First-principles data

## the Σ59 (553)[1-10] symmetric tilt grain boundary in fcc Al
DFT (r2SCAN) results
d_min(Al-Al): 2.66 Å